First-principles data

compound & space group & system & theory & result \\
\hline
KCu$_3$O$_2$ & R$\bar{3}$m, #166 & neutral Cu interstitial (Cu$_\text{i}$), 24-atom supercell, elemental reference states & MACE-MPA-0 (machine-learned potential) & formation energy 0.47 eV \\
In3PAs2 & Imm2 & (100) surface, 6.4 Å film & SevenNet-0 (machine-learned potential) & surface energy 0.45 J/m² \\